DFT results

According to r²SCAN, La₂Pd₁₇ (R3̄m, No. 166) has a states at the Fermi level per eV per atom of its element (La 5d) of 0.23, a states at the Fermi level per eV per atom of its element (La 4f) of 0.018 and a states at the Fermi level per eV per atom of its element (Pd 4d) of 1.17.
According to r2SCAN+U, Tl₂FeHfO₆ (R3, No. 146) has a states at the Fermi level per eV per atom of its element (Tl 6s) of 0.26, a states at the Fermi level per eV per atom of its element (Tl 6p) of 0.012, a states at the Fermi level per eV per atom of its element (Fe 3d) of 0.16, a states at the Fermi level per eV per atom of its element (Hf 5d) of 0.027 and a states at the Fermi level per eV per atom of its element (O 2p) of 0.074.
At the r²SCAN level, BaSrAuSi₃ (Fmmm, No. 69) shows a states at the Fermi level per eV per atom of its element (Ba 5d) of 0.30, a states at the Fermi level per eV per atom of its element (Sr 4d) of 0.16, a states at the Fermi level per eV per atom of its element (Au 5d) of 0.020 and a states at the Fermi level per eV per atom of its element (Si 3p) of 0.12.
According to r²SCAN, SrCaLa₂Pt (P4/mmm, No. 123) has a states at the Fermi level per eV per atom of its element (Sr 4d) of 0.77, a states at the Fermi level per eV per atom of its element (Ca 3d) of 0.36, a states at the Fermi level per eV per atom of its element (La 5d) of 1.39, a states at the Fermi level per eV per atom of its element (La 4f) of 0.11 and a states at the Fermi level per eV per atom of its element (Pt 5d) of 0.097.
According to r²SCAN, MgZr₉In₂ (P4/mmm, No. 123) has a states at the Fermi level per eV per atom of its element (Zr 4d) of 1.05, a states at the Fermi level per eV per atom of its element (In 5s) of 0.017 and a states at the Fermi level per eV per atom of its element (In 5p) of 0.19.
According to r²SCAN, Ba₆IrCu₂ (Pnnm, No. 58) has a states at the Fermi level per eV per atom of its element (Ba 5d) of 0.52, a states at the Fermi level per eV per atom of its element (Ir 5d) of 0.092 and a states at the Fermi level per eV per atom of its element (Cu 3d) of 0.015.
According to r2SCAN+rVV10, palladium ditelluride (PdTe₂) (Pnma, No. 62) has a states at the Fermi level per eV per atom of its element (Pd 4d) of 0.29, a states at the Fermi level per eV per atom of its element (Te 5s) of 0.034 and a states at the Fermi level per eV per atom of its element (Te 5p) of 0.42.
At the r²SCAN level, YMg₉Pd₃ (C2/m, No. 12) shows a states at the Fermi level per eV per atom of its element (Y 4d) of 1.73 and a states at the Fermi level per eV per atom of its element (Pd 4d) of 0.13.